Simulation summary

Q: What does r²SCAN+rVV10 give for Ta3Te2S4 (space group P3m1)?
A: The density is 7.66 g/cm³.